Simulation summary

Task: estimate the DFT (r2SCAN) result for an In atom (bonded to 5 O; 3.90 Å from the defect) at an O vacancy (charge +2; the missing O was bonded to 2 In and 1 Zn; nearest metals In at 2.5 Å, Zn at 2.6 Å, In at 2.7 Å, Ga at 3.3 Å and Ga at 3.6 Å) in reduced-density amorphous InGaZnO4 (ρ = 4.75 g cm⁻³) (remark: not checked against measurements; a learned potential made the glass; the structure isn't a minimum in HSE06; includes a lasting rearrangement of the glass; without the cell's charged background, about 0.2 eV higher per unit of positive charge; with the core hole its sign may differ).
Answer: In 1s binding energy shift in the initial-state approximation, relative to the In mean in the pristine film 0.13 eV and initial-state In 1s core-level binding energy shift relative to the same atom in the defect-free structure 0.16 eV

Task: estimate the DFT (r2SCAN) result for an In atom (bonded to 5 O; 3.18 Å from the defect) at interstitial H (charge -1; as a hydroxyl; nearest metals Zn at 2.3 Å, In at 2.6 Å, In at 2.7 Å, In at 3.0 Å and In at 3.0 Å) in a-InGaZnO (In:Ga:Zn = 2:1:1) (remark: not checked against measurements; a learned potential made the glass; it may ionize in a larger cell; metals trap two of the electrons, and in HSE06 such forms are almost never as stable as charge +1; without the cell's charged background, about 0.2 eV higher per unit of positive charge; with the core hole its sign may differ).
Answer: In 1s binding energy shift in the initial-state approximation, relative to the In mean in the pristine film 0.21 eV and initial-state In 1s core-level binding energy shift relative to the same atom in the defect-free structure 0.05 eV